Simulation summary

HSEsol+SOC run on Hf3S3Se2Te [P3m1] finished: computed band gap = 0.00 eV